Simulation summary

| formula | symmetry | system | theory | ionization potential [eV] |
|---|---|---|---|---|
| (100) Al4InSb5 surface | Imm2, #44 | 8.9 Å film | vdW-DF-cx | 4.75 |
| (001) rock-salt NaF surface | - | 7.0 Å film | rSCAN | 7.26 |
| (110) ZnCdMg2O4 surface | P4mm, #99 | 4.4 Å film | HSE06@PBE | 6.32 |
| (0001) corundum-type Lu2S3 surface | - | 9.0 Å film | DFT-LDA | 7.20 |
| beta-InSe | - | two-dimensional structure, 2 layers | WC | 5.73 |
| (010) ZnBe3STeSe2 surface | Cm, #8 | 15.2 Å film | r2SCAN+D4 | 5.90 |
| (100) AlGa2SbAs2 surface | Imm2, #44 | 4.1 Å film | revTPSS | 5.01 |
| BN | - | Si-on-B substitution in a sheet, 1 in 16 | DFT (PBE) | 4.56 |
| Al2BN3 | - | sheet | HSE06@PBE | 6.19 |
| (100) SrHBr surface | P4/nmm, #129 | 12.5 Å film | r2SCAN meta-GGA | 5.45 |
| ZnS | - | (10-10)-cut slab, about 13 Å thick | PBE+D3(BJ) | 6.02 |
| (100) MnLiPO4 surface | I-4, #82 | 9.7 Å film | DFT-LDA | 5.72 |